GdCuO2 [R-3m] by r2SCAN -> magnetic moment per atom 0.00 μB per atom
WC-type MoN by r2SCAN -> formation energy per atom -0.41 eV/atom; vs measured: MoN (phase not stated): formation enthalpy = -70 kJ/mol
Sc2BiO [P4/nmm] by r2SCAN -> magnetic moment per atom 0.00 μB per atom
tetragonal TiSn5O12(201) surface [P-42_1m] by r2SCAN -> surface energy 1.44 J/m2
orthorhombic SiS(001) surface [Pnma] by r2SCAN+D4 -> ionization potential 5.08 eV
monoclinic Cs2SrSiSe4 [P2_1/c] by HSE06 -> calculated direct gap Eg^dir 3.68 eV, calculated electronic band gap Eg with SOC included 3.63 eV
orthorhombic CsSnBi [C222_1] by r2SCAN -> shear modulus 7 GPa, Young's modulus 18 GPa
Li2TlAl [F-43m], (111) surface by r2SCAN -> surface energy 0.54 J/m2
Mg2CdV2O8 [P21/c] by r2SCAN -> shear modulus 28 GPa, Young's modulus 72 GPa
In2S3 [R3m] by r2SCAN -> formation energy per atom -0.74 eV/atom; vs measured: In2S3 (I41/amd): formation enthalpy = -355.6 kJ/mol (298 K)
D03 Fe3Ni by PBEsol -> minimum eigenvalue of the electron-phonon resistivity tensor ρe-ph at room temperature 4.03 μΩ cm, average phonon-limited current spin polarization 94 %, magnitude of the mean phonon-limited current spin polarization 94 %, maximum spin polarization of the phonon-limited current over all directions 94 %
tetragonal Al2Te5 [I4/m] by r2SCAN+rVV10 -> D_calc 5.14 g/cc, energy relative to the most stable decomposition products -9 meV/atom, atomization energy per atom 3.22 eV/atom